1. a bilayer of BiTeI (Te-Bi-I from the bottom) sliding from AbC AbC to AbC BcA stacking, sites lettered from the bottom, anions in capitals: optB86b-vdW (remark: not checked against measurements) lattice parameter fixed to that of the isolated monolayer 4.341 angstrom, change in the vacuum-to-vacuum electric potential difference, top minus bottom 20.1 mV, switchable vertical polarization in 2D (half the absolute difference in areal dipole density between the two states) 0.089 pC/m
2. entrance-channel complex of the gas-phase Ga(CH₃)₃ + NH₂ → Ga(CH₂)(CH₃)₂ + NH₃ abstraction, doublet state: PBE0-D3(BJ)//ωB97X-D3(BJ) (remark: not checked against measurements) H(298 K) − ΣH(free reactants, 298 K) -88.3 kJ mol⁻¹